Simulation summary

Sr3ZnS4 in P4/mmm, #123
functional: mBEEF
V/N: 25.7 Å³/atom

MgGa2GeN4 in Pmm2
functional: PET-OMAD-S (machine-learned potential)
lowest Γ-point phonon frequency excluding acoustic modes (imaginary reported as negative): 137.2 cm-1

BaTl2Se2O8 in R-3m, #166
functional: DFT-PBEsol
V/N: 16.7 Å³/atom

C20H28F2O4 in P21/c, #14
functional: rVV10
remark: without LO-TO splitting
ω_max(Γ): 3127 cm-1